{"compound": "ZrAuAl2", "space_group": "P4/mmm", "system": "neutral Au vacancy, 32-atom cell", "method": "DFT-r2SCAN", "average outward displacement of the defect's nearest neighbors [Å]": -0.014, "maximum host-atom displacement [Å]": 0.075}
{"compound": "ordered In0.25Ga0.25Al0.5N", "space_group": "Pm", "system": "neutral N vacancy (site 1 of 8), 32-atom cell", "method": "DFT-r2SCAN", "average outward displacement of the defect's nearest neighbors [Å]": -0.001, "maximum host-atom displacement [Å]": 0.272}
{"compound": "CoN2O2I", "space_group": "Pnma", "system": "neutral O vacancy (site 1 of 2), 48-atom cell", "method": "r2SCAN+D3(BJ)", "average outward displacement of the defect's nearest neighbors [Å]": 0.117, "maximum host-atom displacement [Å]": 0.253}
{"compound": "PbCd5S3Te3", "space_group": "Cm", "system": "neutral S vacancy (site 2 of 3), 36-atom cell", "method": "DFT-r2SCAN", "average outward displacement of the defect's nearest neighbors [Å]": -0.096, "maximum host-atom displacement [Å]": 0.772}
{"compound": "Sc5Ti3N8", "space_group": "R-3m", "system": "neutral N vacancy (next to 4 Sc and 2 Ti), 32-atom cell", "method": "DFT-r2SCAN", "average outward displacement of the defect's nearest neighbors [Å]": 0.061, "maximum host-atom displacement [Å]": 0.108}
{"compound": "Ca3Mg3In2", "space_group": "P-62m", "system": "neutral Mg-on-In antisite defect, 24-atom cell", "method": "DFT-r2SCAN", "average outward displacement of the defect's nearest neighbors [Å]": 0.040, "maximum host-atom displacement [Å]": 0.143}
{"compound": "Hf2TiSi2", "space_group": "P4/mbm", "system": "neutral Ti vacancy, 30-atom cell", "method": "DFT-r2SCAN", "average outward displacement of the defect's nearest neighbors [Å]": 0.042, "maximum host-atom displacement [Å]": 0.177}
{"compound": "NaIn2GaI4", "space_group": "P2/m", "system": "neutral Na vacancy, 32-atom cell", "method": "DFT-PBEsol", "average outward displacement of the defect's nearest neighbors [Å]": 0.041, "maximum host-atom displacement [Å]": 0.077}
{"compound": "Ti2Fe2Rh2GaAl", "space_group": "P-4m2", "system": "neutral Ti vacancy (site 2 of 2), 32-atom cell", "method": "DFT-r2SCAN", "remark": "doubtful", "average outward displacement of the defect's nearest neighbors [Å]": -0.057, "maximum host-atom displacement [Å]": 0.113}
{"compound": "ordered Sn0.375Ge0.4375Si0.1875", "space_group": "Pm", "system": "neutral Sn vacancy (site 2 of 6), 32-atom cell", "method": "DFT-r2SCAN", "average outward displacement of the defect's nearest neighbors [Å]": -0.720, "maximum host-atom displacement [Å]": 2.356}
{"compound": "CaPtAl", "space_group": "Pbcm", "system": "neutral Pt-on-Al antisite defect, 24-atom cell", "method": "DFT-r2SCAN", "remark": "doubtful: the result may have an error that comes from the set-up or the analysis", "average outward displacement of the defect's nearest neighbors [Å]": 0.030}
{"compound": "USb2O6", "space_group": "C2/m", "system": "neutral O vacancy (next to 1 U), 36-atom cell", "method": "rVV10", "average outward displacement of the defect's nearest neighbors [Å]": 0.152, "maximum host-atom displacement [Å]": 0.284}